| Compound | Symmetry | System | Method | Remark | Result |
|---|---|---|---|---|---|
| hydroxylated α-Al2O3(0001) (15.3 bridging OH/nm²) | - | Ga atom (in C2H6Ga; bonded to 2 C, and to 2 O of the surface) of the adsorbed product of the step O-H* + GaMe3 → O-GaMe2* + CH4, 0.73 nm⁻² coverage | PBEsol ΔSCF on r2SCAN+rVV10 geometries | not checked against measurements; the product may have lower forms | Ga 2p3/2 binding energy shift relative to Ga bonded to 3 C in gas-phase trimethylgallium -2.25 eV |
| hydroxylated h-La2O3(0001) slab carrying 10.0 OH groups per nm² | - | band of the Hf-O stretch of O bonded to Hf and three La (mixed with the skeletal bend at La bonded to eight O; one mode per cell) at the reacting site after the step O-HfCl3* + H2O → O-HfCl2(OH)* + HCl (earlier: HfCl4 binds at O-H and loses Cl as HCl), A_cell = 1.2 nm² | r2SCAN+rVV10 | one of several forms of this termination; the product may have lower forms | average length of the stretching bonds 1.962 Å; longitudinal Cartesian force constant between the bonded atoms 15.2 eV/Å²; contrib. of named motion to band 37 % |
| bulkward diffusion of O at C54-phase TiSi2(131) (Si/Ti termination) | - | lattice labelled with a < b < c, θ = 1.4 O atoms nm⁻², penetration from the preferred surface site to the preferred site no more than 2.15 Å deep | BEEF-vdW + harmonic transition-state theory on rescaled rev-vdW-DF2 geometries and vibrations | not checked against measurements | log₁₀[k(200 °C)/s⁻¹] -11.6; log₁₀[k(300 °C)/s⁻¹] -7.3; log₁₀[k(400 °C)/s⁻¹] -4.3 |
| Co | P63/mmc | in shear on (10-10) along [0001], other stresses relaxed | GGA-PBEsol | - | minimum acoustic wave modulus ρv_min² (8.8% shear strain) 34.5 GPa |
| gaseous FeH(CO) | - | name: carbonylhydridoiron | G0W0@ωB97X-D3(BJ)//ωB97X-D3(BJ) | not checked against measurements | binding energy of occupied level 1 counted down from the HOMO, degenerate levels counted once 8.1 eV; binding energy of occupied level 2 counted down from the HOMO, degenerate levels counted once 9.4 eV; binding energy of occupied level 3 counted down from the HOMO, degenerate levels counted once 9.8 eV; binding energy of occupied level 4 counted down from the HOMO, degenerate levels counted once 10.4 eV; binding energy of occupied level 5 counted down from the HOMO, degenerate levels counted once 10.6 eV; binding energy of occupied level 6 counted down from the HOMO, degenerate levels counted once 11.9 eV |
| interstitial hydrogen in amorphous In2O3 | - | S5 (180-atom structural model) | r2SCAN + transition-state theory | a learned potential made the glass; the activation energy is too high, to judge by measurements | log10 of the diffusion prefactor in cm²/s (charge +1, 100 to 400 °C) -1.5 |
| gaseous Mg(OH)(OtBu) | - | name: (tert-butoxo)(hydroxo)magnesium | binary-encounter-Bethe (BEB) theory on G0W0 levels//ωB97X-D3(BJ) | not checked against measurements | electron-impact ionization rate constant (Maxwellian EEDF, Te = 2 eV) 4.2e-16 m³/s; electron-impact ionization rate constant (Maxwellian EEDF, Te = 3 eV) 3.6e-15 m³/s; electron-impact ionization rate constant (Maxwellian EEDF, Te = 5 eV) 2.4e-14 m³/s; electron-impact ionization rate constant (Maxwellian EEDF, Te = 10 eV) 1.3e-13 m³/s |
| Mo | Im-3m | random distribution of Cl on the Mo sublattice, c = 6.0/100 per lattice site | GGA-PBEsol | - | RMS atomic displacement from lattice sites 0.14 Å; max. principal strain vs. ideal crystal of equal volume, any cell, ±2 % points 0.2 % |
| amorphous-phase GeSe | - | reaction Ge-Se + NH3 → Ge-NH2 + H-Se of one molecule with one Ge-Se bond, one reaction site chosen for its low-lying saddle point, scissile bond 2.43 Å, target Ge with a first shell of 2 Se and 2 Ge, leaving Se shared by 2 Ge at an angle of 94° | r2SCAN+rVV10 | a learned potential made the glass | zero-point shift in the energy of the molecular precursor state at the bond (free gas and empty glass as reference) 0.09 eV |
| hydrogen-passivated Si(100)-2×1 surface with one hydrogen atom on each dimer atom | - | etch step (*Si)2(*SiH)Si• + CH3Cl(g) → (*Si)2(*SiH)SiCl + CH3(g) (the dangling bond taking Cl from CH3Cl), 1.18 nm² slab model | HSE06-D3(BJ)//r2SCAN+rVV10 | this method missed its lab check on barriers; semilocal DFT tends to lower or remove radicals' barriers | E_act (adsorbed reactants → TS) 0.47 eV; transition-state energy minus the sum of the isolated reactant energies 0.19 eV; reverse barrier from the adsorbed products 0.73 eV; ΔE_overall (maximum of later-state minus earlier-state energy, incl. desorption) 0.47 eV |
| aqueous [Cd(C4H4O6)(OH)(H2O)2]⁻ | - | octahedral, singlet, ligand bound by 2 alcohol OH and 1 carboxyl O, protonated at coordinated alcohol O ×2; ligand, in any protonation state: L-tartrate | ωB97M-V/SMD//B3LYP-D4 with 12 explicit outer waters | - | total charge on the outer waters from IAO population analysis -0.25 e |
| complex of MoH2Cl3 with AlH2Cl formed when MoHCl4 and AlH3 exchange ligands in the gas phase | - | spin-1/2 state | ωB97X-D3(BJ) (ωB97X-V for some structures) | - | entropy with respect to the infinitely separated reactants (298 K, 1 bar) -145.8 J/(mol K) |